Simulation summary

Formula	Case	Theory	Remark	Result
Cr(acac)3/Cu(111) (bare surface)	adsorbed without dissociation, 0.67/nm²	rev-vdW-DF2	the same calculation in r2SCAN+rVV10 missed its lab check; partly dissociated, with a bond stretched by over 18%	adsorbate binding energy E_b (more negative = stronger binding) -0.63 eV
Ta(NMe2)5 adsorbed on bare rutile SnO2(110)	adsorbed without dissociation, 0.78/nm²	rev-vdW-DF2//r2SCAN+rVV10	not checked against measurements; partly dissociated, with a bond stretched by over 18%; the gap nearly closes, so it's sensitive to the cell and method; depends on the slab's thickness	adsorbate binding energy E_b (more negative = stronger binding) -2.05 eV
CH2/anatase TiO2(101) adsorption system with a bare substrate	adsorbed without dissociation, 0.86/nm²	r2SCAN+rVV10	not checked against measurements	adsorbate binding energy E_b (more negative = stronger binding) -2.93 eV
H2S at the β-Si3N4(0001) surface, 6.0 Si–H bonds and 6.0 NH per nm²	adsorbed without dissociation, 0.67/nm²	rev-vdW-DF2//r2SCAN+rVV10	not checked against measurements	adsorbate binding energy E_b (more negative = stronger binding) -0.25 eV
RuCp2 adsorbed on fluorinated wurtzite ZnO(10-10), with 11.9 F per nm²	adsorbed without dissociation, 0.75/nm²	rev-vdW-DF2//r2SCAN+rVV10	not checked against measurements; the surface is metastable, as it has a lower form; a bond of the surface opens	adsorbate binding energy E_b (more negative = stronger binding) -1.13 eV
SiMe3(OMe) adsorbed on bare cubic TaN(100), distorted	adsorbed without dissociation, 0.65/nm²	rev-vdW-DF2	the same calculation in r2SCAN+rVV10 missed its lab check; the thin slab distorts; the surface is metastable, as it has a lower form; at best metastable, as a reacted form is lower in r2SCAN+rVV10	adsorbate binding energy E_b (more negative = stronger binding) -1.00 eV
CH4 on the (0001) face of low-quartz SiO2 bearing 9.7 geminal silanol groups per nm²	adsorbed without dissociation, 0.70/nm²	ωB97M-V//r2SCAN+rVV10	the same calculation in r2SCAN+rVV10 missed its lab check	adsorbate binding energy E_b (more negative = stronger binding) -0.15 eV
clean NiO(100) with adsorbed TiCl4	adsorbed without dissociation, 0.73/nm²	r2SCAN+rVV10	not checked against measurements; no Hubbard U	adsorbate binding energy E_b (more negative = stronger binding) -2.83 eV
Ru(acac)3 adsorbed on Ru(0001) precovered with 5.0 O per nm²	1.59 nm² cell, acac: acetylacetonate	rev-vdW-DF2	this method missed its lab check on clean surfaces	adsorption energy ΔE_ads (exothermic negative) -2.61 eV; adsorption energy difference from the bare surface (positive if weaker) 0.54 eV
Ru(tmm)(CO)3 adsorbed on Ru/Si-terminated CsCl-type RuSi(110) precovered with 2.4 tmm per nm²	1.7 nm² cell, tmm: trimethylenemethane	rev-vdW-DF2	this method missed its lab check on clean surfaces	adsorption energy ΔE_ads (exothermic negative) -0.57 eV; adsorption energy difference from the bare surface (positive if weaker) -0.09 eV
N2H4 adsorbed on Mo(110)-(2×1)-O with 0.5 ML O in threefold hollows	adsorbed without dissociation, 0.89/nm²	vdW-DF2	not checked against measurements	adsorbate binding energy E_b (more negative = stronger binding) -1.18 eV
SiCl4 on the clean bixbyite Y2O3(111) surface	adsorbed without dissociation, 0.52/nm²	r2SCAN+rVV10	not checked against measurements; at best metastable, as a reacted form is lower in r2SCAN+rVV10	adsorbate binding energy E_b (more negative = stronger binding) -0.77 eV
C2H4 adsorbed on Si(111), with one CH3 on each top Si atom	coverage 0.87 per nm², intact	ωB97M-V//r2SCAN+rVV10	not checked against measurements; at best metastable, as a reacted form is lower in r2SCAN+rVV10	adsorbate binding energy E_b (more negative = stronger binding) -0.17 eV
InMe3 adsorbed on hydroxylated monoclinic HfO2(-111), with 2.3 terminal OH and 2.3 bridging OH per nm²	adsorbed without dissociation, 0.76/nm²	HSE06-D3//r2SCAN+rVV10	not checked against measurements	adsorbate binding energy E_b (more negative = stronger binding) -1.41 eV
CF2 adsorbate on a bare β-Ga2O3(010) slab	adsorbed without dissociation, 0.73/nm²	rev-vdW-DF2//r2SCAN+rVV10	not checked against measurements; the surface is metastable, as it has a lower form; at best metastable, as a reacted form is lower in r2SCAN+rVV10; a bond of the surface opens	adsorbate binding energy E_b (more negative = stronger binding) -2.58 eV
NH3 on the mixed aluminum/rhodium-terminated RhAl (110) surface	-	optB88-vdW//rev-vdW-DF2	the same calculation in rev-vdW-DF2 missed its lab check	adsorption energy ΔE_ads (exothermic negative) -0.85 eV
AlMe3 adsorbed on AlN(10-10), with one OH on each top Al and one H on each top N	adsorbed without dissociation, 1.08/nm²	rev-vdW-DF2//r2SCAN+rVV10	not checked against measurements; counts from the monomer, though the vapour can be largely dimers; the surface is metastable, as it has a lower form	adsorbate binding energy E_b (more negative = stronger binding) -1.22 eV
TiCl4 adsorbed on hydroxylated α-Al2O3(0001), with 15.3 bridging OH per nm²	coverage 0.73 per nm², intact	ωB97M-V//r2SCAN+rVV10	not checked against measurements	adsorbate binding energy E_b (more negative = stronger binding) -1.33 eV
NH3 on 1 ML H-capped 4H-SiC(000-1) (one H atop each top C)	adsorbed without dissociation, 1.02/nm²	CCSD(T)-corrected RPA+rSE//r2SCAN+rVV10	not checked against measurements	adsorbate binding energy E_b (more negative = stronger binding) -0.11 eV
OH(ads) on Si0.5Ge0.5(100)-(2×1)-H, with two H per dimer, one on each atom	adsorbed without dissociation, 0.82/nm²	rev-vdW-DF2//r2SCAN+rVV10	not checked against measurements; one random arrangement of the alloy; a bond of the surface opens	adsorbate binding energy E_b (more negative = stronger binding) -2.88 eV
CH3C(CH2)NH2 adsorbate on Co(0001)	-	r2SCAN+rVV10//rev-vdW-DF2	the same calculation in rev-vdW-DF2 missed its lab check	adsorption energy ΔE_ads (exothermic negative) -1.63 eV; formation energy E_f with respect to gaseous CH4, NH3 and H2 2.02 eV
Rh(acac)(cod) adsorbed on Rh(111) precovered with 0.6 acac per nm²	1.57 nm² cell, acac: acetylacetonate, cod: 1,5-cyclooctadiene	rev-vdW-DF2	this method missed its lab check on clean surfaces	adsorption energy ΔE_ads (exothermic negative) -2.65 eV; adsorption energy difference from the bare surface (positive if weaker) 0.03 eV
Mo(CO)6 adsorption on Ge(100)-2×1 with a single H on each atom of every dimer	adsorbed without dissociation, 0.78/nm²	ωB97M-V//r2SCAN+rVV10	not checked against measurements	adsorbate binding energy E_b (more negative = stronger binding) -0.53 eV
SiBr4 on a suspended single layer of MoS2	adsorbed without dissociation, 0.72/nm²	r2SCAN+rVV10	not checked against measurements	adsorbate binding energy E_b (more negative = stronger binding) -0.45 eV
H2O surface species on ScSi(010) with Sc and Si in the topmost layer (axis lengths c < a < b)	-	optB88-vdW//rev-vdW-DF2	the same calculation in rev-vdW-DF2 missed its lab check	adsorption energy ΔE_ads (exothermic negative) -0.87 eV
RuCp2 adsorbed on Al-terminated RuAl(100) precovered with 14.9 Al per nm²	lateral cell area: 1.61 nm²	optB88-vdW//rev-vdW-DF2	the same calculation in rev-vdW-DF2 missed its lab check on clean surfaces; the layer is metastable	adsorption energy ΔE_ads (exothermic negative) -0.85 eV
CH3CHCH2 adsorbed on Si-terminated C54-TiSi2(111)	-	r2SCAN+rVV10//rev-vdW-DF2	the same calculation in rev-vdW-DF2 missed its lab check	adsorption energy ΔE_ads (exothermic negative) -0.85 eV; formation energy relative to CH4(g) and H2(g) 2.32 eV
HBr adsorbed on freestanding monolayer h-BN	adsorbed without dissociation, 0.74/nm²	HSE06-D3//r2SCAN+rVV10	not checked against measurements	adsorbate binding energy E_b (more negative = stronger binding) -0.22 eV
NH3 on clean Ni(100)	adsorbed without dissociation, 1.04/nm²	r2SCAN+rVV10	this method missed its lab check	adsorbate binding energy E_b (more negative = stronger binding) -1.27 eV
NO on Co/Si-terminated CoSi(100) in the presence of preadsorbed silicon (15.4 × 10¹⁴ atoms/cm²)	lateral cell area: 1.17 nm²	rev-vdW-DF2	this method missed its lab check on clean surfaces; the surface itself rearranges	adsorption energy ΔE_ads (exothermic negative) -2.78 eV; adsorption energy difference from the bare surface (positive if weaker) -0.24 eV
TiCl4 adsorbed on fluorinated hexagonal La2O3(0001), with 15.0 F per nm²	coverage 0.83 per nm², intact	r2SCAN+rVV10	not checked against measurements; one of several forms of this termination; the surface is metastable, as it has a lower form	adsorbate binding energy E_b (more negative = stronger binding) -0.99 eV
Ga(CH3)3 adsorbed on the clean GaN(10-10) surface	adsorbed without dissociation, 1.01/nm²	HSE06-D3//r2SCAN+rVV10	not checked against measurements; at best metastable, as a reacted form is lower in r2SCAN+rVV10	adsorbate binding energy E_b (more negative = stronger binding) -1.79 eV